crystal; symmetry; system; theory; remark; bulk modulus B [GPa]; experiment
ZrTaNbSi6; P2, no. 3; -; PET-OMAD-S (machine-learned potential); -; 153; -
InGa2AlO6; R3, no. 146; -; GGA-PBEsol; -; 205; -
NbWMo2S8; P-6m2, no. 187; -; rVV10; -; 57; -
MnFePtNi; Pmmm, no. 47; -; SevenNet-l3i5 (machine-learned potential); -; 157; -
FePd; R-3m; -; PET-OMat-S (machine-learned potential); -; 158; -
Hf2Sn2S7Se; Cm, no. 8; -; SevenNet-0 (machine-learned potential); -; 35; -
Ba2SrTi3O9; Amm2; -; rigid-ion Morse (force field); doubtful; 164; -
LiAlGe; F-43m, no. 216; -; MACE-MPA-0 (machine-learned potential); -; 57; -
L12 TiPt3; Pm-3m; on the lattice of TiAl3; SevenNet-0 (machine-learned potential); -; 215; -
Ge3SSeTe; P3m1, no. 156; -; PET-OMat-S (machine-learned potential); -; 34; -
Ag2NiSn; F-43m; -; MACE-MPA-0 (machine-learned potential); -; 99; -
NbC; P6_3/mmc, no. 194; -; GGA-PBE; -; 296; NbC (Fm-3m): bulk modulus = 300 GPa (ultrasonic)
In3PAs2; P3m1; -; GGA-PBEsol; -; 59; -
Pt; Fm-3m; -; TPSS; -; 273; bulk modulus = 276.4 GPa (300 K, Vinet fit, shock compression)
YScN2; Cm, no. 8; -; PET-OMat-S (machine-learned potential); -; 169; -
Ge-I; -; under 1.5 GPa; r2SCAN+rVV10; -; 82; Ge (Fd-3m) at ambient pressure: bulk modulus = 75.8 GPa